Formula, Symmetry, System, Functional, Remark, Result
a-In–Ga–Zn–O with cation ratio In:Ga:Zn = 2:1:3, -, "O atom (bonded to 1 In, 1 Ga and 2 Zn; 3.35 Å from the defect) at an O vacancy (charge 0; the missing O was bonded to 1 In, 1 Ga and 2 Zn; nearest metals Zn at 1.7 Å, In at 1.7 Å, Ga at 2.0 Å, Zn at 2.4 Å and Zn at 3.5 Å)", HSE06 on r2SCAN geometries, such values missed their lab check; a learned potential made the glass; it may ionize in a larger cell; includes a lasting rearrangement of the glass, nuclear quadrupole coupling constant C_Q of ¹⁷O -2.76 MHz
"AlN(0001), with NH2 on three in four of the top Al atoms and NH3 on the rest", -, "trimethoxy(propyl)silane adsorbed, 1.00 nm² cell", rev-vdW-DF2//r2SCAN+rVV10, not checked against measurements; the polar slab has an unscreened field, energy change on adsorption of the intact molecule (negative if bound) -0.72 eV
Si (silicon), Fd-3m, "interstitial Co at the 30° Shockley partial, Burgers vector 1/6⟨112⟩, line along ⟨110⟩, glide plane (111), core structure: glide set, with its core atoms paired along the line, one defect per 15.4 Å of line", HSE06 on r2SCAN geometries, the same calculation in r2SCAN missed its lab check; for the charge and state that HSE06 prefers, binding energy to the dislocation (positive = attractive) at a Fermi level 0.16 eV above the VBM 0.10 eV; binding energy to the dislocation (positive = attractive) at a Fermi level 1.11 eV above the VBM 0.54 eV
amorphous oxide of In and Zn in the atomic ratio 1:1, -, "O atom (bonded to 2 In and 2 Zn; 2.36 Å from the defect) at interstitial H (charge -1; as H on metal; nearest metals Zn at 1.6 Å, In at 2.1 Å, In at 2.3 Å, Zn at 2.6 Å and Zn at 3.1 Å)", HSE06 on r2SCAN geometries, such values missed their lab check; a learned potential made the glass; usually not the lowest form at this charge; includes a lasting rearrangement of the glass, nuclear quadrupole coupling constant C_Q of ¹⁷O 3.86 MHz
CH3NH2* → CH2NH2* + H* on the Al-terminated RuAl(100) surface, -, -, harmonic transition-state theory on r2SCAN+rVV10//rev-vdW-DF2, the same calculation in rev-vdW-DF2 missed its lab check on barriers, base-10 logarithm of the per-site reverse rate constant in s⁻¹ at 300 °C and unit coverages 2.1; log₁₀ of the surface reaction probability per collision from the gas phase at 300 °C -6.5
zinc-blende SiGe, F-43m, "B incorporated on the Ge sublattice (BGe), an ordered alloy, charge -1, Td symmetry, local vibrational mode: the highest of 2, 3-fold degenerate", PBEsol at r2SCAN's lattice, -, harmonic frequency calculated in the 64-atom host supercell with one k-point 603 cm^-1
a single Mo adatom on Cu(100) with Mo in a quarter of its top layer, -, -, DFT-PBEsol, the added element's arrangement is assumed, distance to the closest Cu atom at the transition state for the easiest surface hop 2.35 angstrom; zTS − z_top(clean) for the lowest-barrier hop 1.27 angstrom; Bader charge at the transition state of the lowest-barrier hop 0.11 e; magnitude of the adatom's Hirshfeld spin moment at the transition state of the lowest-barrier hop 0.00 μB
monoclinic hafnium oxide, -, "interstitial C atom (C_i), total spin moment of 0 μB in the 0 charge state and 1 μB in the -1 charge state, with a metastable structure in the -1 charge state", HISS, a lower electronic state was found; one charge is never the lowest (negative U); the host also self-traps holes; such values missed their lab check, "photon energy of vertical emission on hole capture at charge -1, if radiative 2.99 eV"
rutile-phase TiO2 doped substitutionally with 1 Ga in place of Ti and interstitially with 1 H per 16 formula units, -, "lowest-energy config. found, stress = 0, SG P1, ideal rutile axes, a ≤ b", r2SCAN+rVV10, "this method missed its lab check; the rutile cell can't hold a distortion that may lower it; the cell is polar, so this may be a frozen ferroelectric's response; undoped rutile TiO2 comes out much too soft", frequency of the soft mode polarized along a 80 cm^-1; soft-mode frequency along the b axis 72 cm^-1; soft-mode frequency along the c axis 69 cm^-1; proportion of the ionic dielectric response along a arising from the soft phonon 0.12; proportion of the ionic dielectric response along b arising from the soft phonon 0.17; relative contribution of the soft mode to the lattice dielectric constant along c 0.19
reaction Sc(acac)* + H* → Sc* + Hacac* on Al/Sc-terminated Al3Sc(111), -, "Hacac: acetylacetone (enol), acac: acetylacetonate", harmonic transition-state theory on r2SCAN+rVV10//rev-vdW-DF2, "the same calculation in rev-vdW-DF2 missed its lab check on barriers; the saddle is only one stage's, and another may be higher; the barrier may be too low, as DFT didn't follow the whole path; DFT didn't follow the whole path", log10 of the forward rate constant in site⁻¹ s⁻¹ at 200 °C and unit coverages -29.1; log10 of the forward rate constant in site⁻¹ s⁻¹ at 300 °C and unit coverages -21.6; log10 of the forward rate constant in site⁻¹ s⁻¹ at 400 °C and unit coverages -16.4; base-10 logarithm of the per-site reverse rate constant in s⁻¹ at 300 °C and unit coverages 3.1
bare monoclinic ZrO2(-111), -, "surface O atom (bonded to 2 Zr, and to Si of the adsorbate; 0.1 Å above the adsorbate-free surface's top heavy atom) beside reacted SiF4 (split into F3Si (on O and Zr) and F (on Zr)), coverage 0.75 per nm²", r2SCAN on r2SCAN+rVV10 geometries, other products may be lower, "ground-state Bader charge of O -1.52 e; Bader charge on O in the core-hole state, including the charge of the hole -0.87 e"
amorphous oxide of In and Zn in the atomic ratio 5:1, -, "In atom (bonded to 5 O; to 4 O without the defect; 3.90 Å from the defect) at an O vacancy holding one H (charge +1; as H on metal; the missing O was bonded to 4 In; nearest metals In at 2.0 Å, In at 2.2 Å, In at 2.8 Å, In at 3.0 Å and In at 3.6 Å)", HSE06 on r2SCAN geometries, "such values missed their lab check, which had only other elements; a learned potential made the glass", ¹¹⁵In nuclear quadrupole coupling constant (C_Q) 124 MHz
chain-C6 adsorbed on Si-terminated CoSi2(111), -, chain-C6: a chain of bare carbon atoms, rev-vdW-DF2, the surface itself rearranges, shortest adsorbate-to-substrate C–Si bond distance 1.85 angstrom; shortest adsorbate-to-substrate C–Co bond distance 1.96 angstrom; largest C-C bond length inside the adsorbate 1.49 angstrom
polar orthorhombic (Pca21) HfO2 with Gd on 6.25% of the cation sites and compensating vacancies on 1.56% of the O sites, -, "(001) thin film under -3% epitaxial strain, equal biaxial, one Hf30Gd2O63 SQS supercell, single-domain, Cartesian 1 along the longest lattice vector of the polar cell, 3 along +P with fluorite as the zero of polarization", DFT (r2SCAN), not checked against measurements, piezoelectric coefficient e31 -0.62 C/m2; piezoelectric coefficient e32 -1.59 C/m2; piezoelectric coefficient e15 0.05 C/m2; piezoelectric coefficient e24 0.81 C/m2
an adlayer of CH on Mo(111), -, 1.2 nm² cell, RPBE//rev-vdW-DF2, at best metastable in rev-vdW-DF2; lies above a mixture of thinner and denser layers in rev-vdW-DF2, "E_f per adsorbate at 6.7 nm⁻² (average, referenced to CH4(g) and H2(g)) 0.99 eV"
amorphous Al2O3 with 7.2 OH/nm², -, "reaction WF6 → WF5* + F* at a full inhibitor layer of aniline (bound by aniline + OH* → C6H6N* + H2O; 4.5 per nm²), less one molecule per cell,, 1.11 nm² slab cell, gas phase at 10 Pa", transition-state theory on optB88-vdW//r2SCAN+rVV10, not checked against measurements; an unconfirmed saddle; one patch of a glass that a learned potential made; the slab has a lower form; with estimated vibrations, "common logarithm of the forward reaction rate coefficient (per second, from the adsorbed state) at 400 °C -0.6"
adsorbate-free Ru(0001), -, "surface Ru atom (bonded to 9 Ru, and to Cl of the adsorbate; level with the adsorbate-free surface's top heavy atom; one of 3 alike) beside reacted HfCp2Cl2 (split into C10H10ClHf (on Ru) and Cl (on Ru)), surface coverage 0.99 nm⁻²", r2SCAN+rVV10, other products may be lower, d_min(Ru–Ru) 2.56 angstrom; max. Ru-Ru bond distance 2.75 angstrom; r(Ru_surf–Cl_ads) 2.50 angstrom
H-terminated 4H-SiC(0001) (one H per surface Si atom), -, "etch step (*C)2SiF2 + HF(g) → (*C)SiF3 + *CH (HF breaking the Si-C back bond; once the site has reacted with 1 HF), cell area 0.98 nm²", HSE06-D3(BJ)//r2SCAN+rVV10, not checked against measurements; on the hexagonally stacked one of this polytype's two terraces, adsorption energy E_ads before reaction (negative = exothermic) -0.19 eV
Si-decorated Σ9 [1-10] (221) symmetrical tilt GB in CsCl-type NiAl (Si on Al sites), -, 1.35 at/nm² of solute, r2SCAN + Landauer transport, this method missed its lab check on pure metals' clean boundaries; a lower structure may exist; may not be converged, solute-induced increase in specific grain boundary resistance -0.050 fΩ m²; RA 1.06 fΩ m²; R̄ 52.9 %; Landauer conductance per unit area 0.4991 ×10¹⁵ S/m²
a-In–Ga–Zn–O with cation ratio In:Ga:Zn = 1:1:4, -, "Zn atom (bonded to 4 O; 3.96 Å from the defect) at an O vacancy (charge 0; the missing O was bonded to 4 Zn; nearest metals Zn at 1.7 Å, Zn at 1.9 Å, Zn at 1.9 Å, Zn at 3.0 Å and In at 3.4 Å)", DFT (r2SCAN), not checked against measurements; a learned potential made the glass; with the core hole its sign may differ, "ΔEB(Zn 1s, initial state) with respect to the pristine-film Zn average 0.00 eV; initial-state contribution to the Zn 1s binding energy shift, referenced to the same atom with no defect present -0.05 eV"
contact between two (110) faces of WSi2 in the C11b structure separated by 15.5 oxygen atoms per square nanometre, -, "bottom-up layer sequence, 0° between close-packed rows", DFT-PBEsol, the same calculation in r2SCAN missed its lab check; an idealized interface; the parted faces rebuild; a lower structure may exist, work of separation for the easiest cleavage plane 1.88 J/m2
isolated neutral Ba–Pb atom pair, -, "lowest-energy electronic solution found, classical scattering integral over the repulsive part of the pair potential, energy as ECM", scalar-relativistic MP2, not checked against measurements, elastic momentum-transfer cross section Qm at 100 eV 6.53 Å²; elastic momentum-transfer cross section Qm at 300 eV 4.16 Å²
O atom loss from gaseous PdOF to form PdF, -, -, B2GP-PLYP-D3(BJ)//ωB97X-D3(BJ), not checked against measurements, "bond strength (BDE, 0 K) 2.72 eV"
gas-phase reaction Co(CH2CHCH2)(CO)3 + CH3OH → Co(CH3O)(CO)3 + CH3CHCH2, -, -, PW6B95-D3(BJ)//ωB97X-D3(BJ), the same calculation in ωB97M-V missed its lab check on activation energies, enthalpic barrier at 298 K from infinitely separated reactants along the triplet reaction path 100.0 kJ/mol